| formula | symmetry | theory | remark | formation energy from the elements [eV per atom] |
|---|---|---|---|---|
| AuBa2As | Fm-3m | DFT-PBEsol | - | -0.95 |
| SnTiBa2O6 | Fm-3m | MACE-MPA-0 (machine-learned potential) | - | -2.78 |
| VTa3Ti2C4 | C2 | DFT-r2SCAN | - | -0.76 |
| VFePtPd | I-4m2 | DFT-r2SCAN | doubtful | -0.35 |
| W3Si2Ge4 | C2 | DFT (LDA) | doubtful: it includes the strain energy of another functional's geometry | -0.06 |
| PtGeSi | F-43m | SCAN | - | -0.06 |
| Al3Ni2IrY3 | P-62m | SCAN | doubtful: it includes the strain energy of another functional's geometry | -0.78 |
| W2NaK3O8 | P-3m1 | DFT-r2SCAN | - | -2.35 |